Calculated properties

Calculations on the reaction Mo(N(CH3)2)4* + H* → Mo(N(CH3)2)3* + HN(CH3)2* on Mo(321) with r²SCAN+rVV10//rev-vdW-DF2 (remark: this method puts whole depositions too far uphill) yield a reaction energy (each species adsorbed separately) of -1.07 eV.

Calculations on the reaction Si-O + H2O → Si-OH + H-O of one molecule with one Si-O bond in Si22C22O33H66 supercell representing low-k OSG (SiCOH) with one terminal methyl per Si (mean over 3 typical bonds) with PBE0-D3(BJ) on r²SCAN+rVV10 geometries (remark: the same calculation in r2SCAN+rVV10 missed its lab check on reaction energies; the glass is a bond-switching model) yield a reaction energy (from the free gas and the empty glass, negative if favourable) of 0.04 eV.

Calculations on the reaction OctPO3H2 → C8H18O3P* + H* (by C-H scission; OctPO3H2 = octylphosphonic acid) on bare (111) face of copper (1.48 nm² cell) with optB88-vdW//r²SCAN+rVV10 (remark: not checked against measurements) yield a reaction energy (from the separated reactants to the adsorbed products) of -0.48 eV.

Calculations on the reaction Ru(EtCp)2 → C14H17Ru* + H* (by C-H scission, on the surface's metal atoms; Ru(EtCp)2 = bis(ethylcyclopentadienyl)ruthenium) at a full inhibitor layer of thiophene (bound by thiophene → C4H3S* + ½ H2; 3.9 per nm²), less one molecule per cell, on pristine TiN(100) (1.78 nm² cell) with optB88-vdW//r²SCAN+rVV10 (remark: not checked against measurements; other bonds change too) yield a reaction energy (from the separated reactants to the adsorbed products) of 0.01 eV.

Calculations on the reaction IrF* → Ir* + F* on Ir(211) precovered with 5.5 H per nm² (1.09 nm² cell) with r²SCAN+rVV10//rev-vdW-DF2 (remark: this method puts whole depositions too far uphill) yield a reaction energy (each species adsorbed separately) of 0.80 eV.

With optB88-vdW//rev-vdW-DF2, we obtain for decomposition of adsorbed Rh(CH2CHCH2)2(CH2CHCH) to adsorbed Rh(CH2CHCH2)2 and adsorbed CH2CHCH on the Rh(111) surface (remark: this method puts whole depositions too far uphill) a reaction energy (each species adsorbed separately) of -0.08 eV.

Calculations on the reaction cyclo[C(CH2CH)CH(O)CHCHCHCH]* → cyclo[C(CHCH)CH(O)CHCHCHCH]* + H* on Ru(10-11) with r²SCAN+rVV10//rev-vdW-DF2 (remark: not checked against measurements) yield a reaction energy (each species adsorbed separately) of -0.70 eV.

With rev-vdW-DF2, we obtain for the reaction NbCp(CO)4* → Nb(CO)4* + (Cp)* on Si-terminated NbSi2(10-12) (remark: this method puts whole depositions too far uphill; the surface itself rearranges) a reaction energy (each species adsorbed separately) of -0.61 eV.

With RPBE//rev-vdW-DF2, we obtain for *H2O + *Cl → *HCl + *OH on the mixed Al/Ir-terminated IrAl(110) surface (remark: not checked against measurements) a reaction energy (each species adsorbed separately) of 0.74 eV.

Calculations on the etch step HBr(g) → Br (on 3 Re) + H (on 3 Re) (HBr breaking its H-Br bond) on Re(0001) at zero adsorbate coverage (1.05 nm² cell) with RPBE//r²SCAN+rVV10 (remark: not checked against measurements) yield a reaction energy (from the separated reactants to the product) of -1.94 eV.

Calculations on the reaction Al-O + H2 → Al-H + H-O of one molecule with one Al-O bond in Al2O3 with an amorphous structure (lowest found in a search over such bonds) with r²SCAN+rVV10 (remark: this method missed its lab check on reaction energies; a learned potential made the glass; the search is unsure in glasses with a metal; includes a lasting rearrangement of the glass) yield a reaction energy (from the free gas and the empty glass, negative if favourable) of 0.41 eV.

Calculations on the reaction [C6H4N3]* + MoCl5 → Cl* + [C6H4N3]MoCl4 at a full inhibitor layer of benzotriazole (bound by benzotriazole + OH* → C6H4N3* + H2O; 2.1 per nm²), less one molecule per cell, on amorphous SiO2 surface with an OH density of 4.1 nm⁻² (1.45 nm² cell) with optB88-vdW//r²SCAN+rVV10 (remark: not checked against measurements; one patch of a glass that a learned potential made; the reference layer relaxed to a lower form; the slab has a lower form) yield a reaction energy (from the separated reactants to the adsorbed products) of -0.56 eV and a reaction energy (from the separated reactants to the separated products) of 0.72 eV.